Calculated properties

SnGe5 (C2221) | HSE | mean density of states in a window of roughly ±0.4 eV centred on EF: 0.016 states/eV per atom
Sr-Ca-Zn compound SrCa2Zn9 (C2/m, No. 12), Ca-site Ta, 1 in every 6 substituted | HSE | mean density of states in a window of roughly ±0.4 eV centred on EF: 0.393 states/eV per atom
Ni-Al compound Ni5Al (Pmmn, No. 59) | LDA | mean density of states in a window of roughly ±0.4 eV centred on EF: 1.421 states/eV per atom | degree of spin polarisation around EF: -17.33 % | largest local spin magnetic moment μ_spin: 0.194 Bohr magnetons
Mg-Rh-Pt-Au compound Mg4Rh2PtAu (R-3m, No. 166) | HSEsol | mean density of states in a window of roughly ±0.4 eV centred on EF: 0.177 states/eV per atom
Pd7SeTe8 (P3m1, No. 156), dopants close together | r²SCAN | mean density of states in a window of roughly ±0.4 eV centred on EF: 0.533 states/eV per atom | E_int of the pair (< 0 for attraction): -0.215 eV
Sr-Mg-Al compound Sr4Mg3Al (P4/mmm, No. 123), neutral vacant Mg site (14-fold site), 32-atom host supercell | HSE12 | mean density of states in a window of roughly ±0.4 eV centred on EF: 0.623 states/eV per atom
ZrHfCN (I-4m2, No. 119), neutral vacant Hf site (next to 4 C and 2 N), 32-atom host supercell | r2SCAN+SOC | mean density of states in a window of roughly ±0.4 eV centred on EF: 0.220 states/eV per atom
Ca2Cu3ZnGe4 (calcium copper zinc germanide) (P-4m2, No. 115), neutral vacant Cu site (5-fold site), 30-atom host supercell | HSEsol | mean density of states in a window of roughly ±0.4 eV centred on EF: 0.285 states/eV per atom
AgTlO2 (R-3m) | WC | mean density of states in a window of roughly ±0.4 eV centred on EF: 0.291 states/eV per atom
Nb-Ir-Zn compound NbIrZn (P-62m, No. 189), Zn-site Ga, 1 in every 9 substituted | LDA | mean density of states in a window of roughly ±0.4 eV centred on EF: 0.697 states/eV per atom
Mg4Pd3 (R-3), neutral Mg vacancy (next to 2 Mg and 6 Pd), 28-atom cell | HISS | mean density of states in a window of roughly ±0.4 eV centred on EF: 0.323 states/eV per atom
OsRuPO5 (C2/c, No. 15) | N12 | mean density of states in a window of roughly ±0.4 eV centred on EF: 0.209 states/eV per atom
Ti2SiGe3 (C222, No. 21), neutral vacant Ge site (10-fold site), 36-atom host supercell | LDA | mean density of states in a window of roughly ±0.4 eV centred on EF: 0.491 states/eV per atom
Mn-Rh-Ga compound MnRh2Ga4 (P4/mmm, No. 123) | r²SCAN | mean density of states in a window of roughly ±0.4 eV centred on EF: 0.378 states/eV per atom | largest local spin magnetic moment μ_spin: 3.516 Bohr magnetons
In2Zr8C3N3 (P-3m1, No. 164), Zr-site Pb (next to 6 C), 1 in every 24 substituted | MN15-L | mean density of states in a window of roughly ±0.4 eV centred on EF: 0.309 states/eV per atom
Fe3Co4NiB4 (iron cobalt nickel boride) (Amm2, No. 38), Co-site Al (next to 4 B, 2 Co and 9 Fe), 1 in every 12 substituted | HSE (remark: doubtful: the cell isn't fully relaxed) | mean density of states in a window of roughly ±0.4 eV centred on EF: 0.244 states/eV per atom | degree of spin polarisation around EF: -4.28 % | net magnetic moment of the simulation cell (spin only): 42.61 Bohr magnetons | largest local spin magnetic moment μ_spin: 3.004 Bohr magnetons